Computed values

| Crystal | Space group | Case | Method | Remark | Result |
|---|---|---|---|---|---|
| AlILiP | R3m | - | PBE+D4 | doubtful: the average over energy may be far from the value at the Fermi level itself, and can even change the other way | DOS within ~0.4 eV of E_F 0.230 states/eV per atom |
| Al6Co | I4/mmm | - | LDA | - | DOS within ~0.4 eV of E_F 0.439 states/eV per atom |
| rock-salt germanium carbide | - | - | GGA-PBE | doubtful | DOS within ~0.4 eV of E_F 0.362 states/eV per atom |
| LaP2Ru2 | I4/mmm | - | SCAN | - | DOS within ~0.4 eV of E_F 0.460 states/eV per atom |
| NbW4 | R-3m | tantalum-on-niobium substitution, x_Ta = 25% | LDA | - | DOS within ~0.4 eV of E_F 0.435 states/eV per atom |
| ordered TaSe1.5Te0.5 | P3m1 | bismuth-on-selenium substitution (site 2 of 6), 1-in-18 replacement | PBE+D3(BJ) | - | DOS within ~0.4 eV of E_F 0.587 states/eV per atom |
| ordered Hf0.75Ti0.25N | Pm-3m | - | GGA-PBEsol | - | DOS within ~0.4 eV of E_F 0.376 states/eV per atom; alloy formation enthalpy from the Fm-3m parent compounds HfN and TiN 22.81 meV per atom |
| C4MoSi3 | Cm | neutral carbon-on-silicon antisite defect (site 5 of 6), supercell of 32 atoms | GFN1-xTB (tight binding) | - | DOS within ~0.4 eV of E_F 0.300 states/eV per atom |